{"formula": "Fm-3m Ag(110) on Cm InGa3N4(010) [wurtzite (11-20)]", "xc": "r2SCAN+rVV10", "remark": "this method failed a lab check: work of separation", "work of interfacial separation [J/m^2]": 1.29}
{"formula": "P63/mmc Ti2GaC(0001) on P63mc MgTe(11-20)", "xc": "r2SCAN+rVV10", "remark": "this method failed a lab check: work of separation", "work of interfacial separation [J/m^2]": 1.84}
{"formula": "trigonal Ta2C (01-11) on top of rhombohedral LaCuO2 (01-12)", "xc": "r2SCAN+rVV10", "remark": "this method failed a lab check: work of separation", "work of interfacial separation [J/m^2]": 2.11}
{"formula": "orthorhombic CaTiO3 (100) on top of cubic Si (110), fit 3", "xc": "r2SCAN+rVV10", "work of interfacial separation [J/m^2]": 1.98, "minimum atom–atom distance between film and substrate [angstrom]": 1.67, "interface dipole [eV]": -0.611}
{"formula": "tetragonal WB (001) on top of hexagonal WC (10-10)", "xc": "r2SCAN+rVV10", "work of interfacial separation [J/m^2]": 4.90, "minimum atom–atom distance between film and substrate [angstrom]": 1.64, "Φ(WB) − Φ(WC) [eV]": -0.791}
{"formula": "P-3m1 HfTe2(0001) on Pm-3m ThRh3(111)", "xc": "r2SCAN+rVV10", "work of interfacial separation [J/m^2]": 1.46, "minimum atom–atom distance between film and substrate [angstrom]": 2.67, "Φ(HfTe2) − Φ(ThRh3) [eV]": 0.839}
{"formula": "tetragonal MnF2 (110) on top of orthorhombic Ba2ZnAs2 (010)", "xc": "r2SCAN+rVV10", "work of interfacial separation [J/m^2]": 0.834, "minimum atom–atom distance between film and substrate [angstrom]": 2.73, "interface dipole [eV]": 1.34}
{"formula": "hexagonal BaAgSb (11-20) on top of tetragonal GeO2 (100)", "xc": "r2SCAN+rVV10", "work of interfacial separation [J/m^2]": 0.745, "minimum atom–atom distance between film and substrate [angstrom]": 2.29, "interface dipole [eV]": -2.48}
{"formula": "rhombohedral Sb (0001) on top of fcc Pd (111), fit 3", "xc": "r2SCAN+rVV10", "work of interfacial separation [J/m^2]": 2.33, "minimum atom–atom distance between film and substrate [angstrom]": 2.51, "Φ(Sb) − Φ(Pd) [eV]": -1.30}
{"formula": "tetragonal WB (001) on top of mullite-type Bi2Al4O9 (010)", "xc": "r2SCAN+rVV10", "remark": "this method failed a lab check: work of separation", "work of interfacial separation [J/m^2]": 0.624}
{"formula": "orthorhombic PtGe2 (010) on top of fcc Cu (100), fit 2", "xc": "r2SCAN+rVV10", "work of interfacial separation [J/m^2]": 2.70, "minimum atom–atom distance between film and substrate [angstrom]": 2.37, "Φ(PtGe2) − Φ(Cu) [eV]": 0.324}
{"formula": "tetragonal Sn (100) on top of hexagonal YGa2 (10-11)", "xc": "r2SCAN+rVV10", "work of interfacial separation [J/m^2]": 1.38, "minimum atom–atom distance between film and substrate [angstrom]": 2.73, "Φ(Sn) − Φ(YGa2) [eV]": -0.115}